Simulation summary

| Formula | Symmetry | Theory | Bulk elastic modulus [GPa] |
|---|---|---|---|
| ordered Ga0.8Al0.2Sb | I-4 | GGA-PBEsol | 52 |
| CoPt2Cu2 | R-3m | MACE-MPA-0 (machine-learned potential) | 200 |
| HgInTeI | P3m1 | rVV10 | 23 |
| Cd4Zn6Te3SSe6 | Pm | PET-OMat-S (machine-learned potential) | 46 |